Calculated properties

[PBE] Ta3CrO8 (Immm): magnetization M = 0.22 μ_B/atom
[PBEsol] LiPtIn2 (Fm-3m): stiffness matrix element C44 = 62.15 GPa, ν (Hill average) = 0.341, longitudinal acoustic velocity (polycrystalline average) = 3.754 km s⁻¹, transverse wave speed cT in a polycrystalline solid = 1.843 km s⁻¹, Debye characteristic temperature from elastic data = 238.4 K
[PBE] L12 NbZn3: mass per unit volume = 7.861 g cm⁻³, mean nearest-neighbour distance = 2.784 Å, lattice parameter a = 3.938 Å, mean distance d_avg of the 12 nearest atoms from the Nb site = 2.784 Å; vs experimental value: a = 3.934 Å (cubic, ordered Cu3Au-type arrangement, X-ray powder diffraction)
[HSE06] As4 Ga8 N1 P3 (R3m, no. 160), under biaxial strain of +1.5% in the (0001) plane: calculated energy band gap = 0.00 eV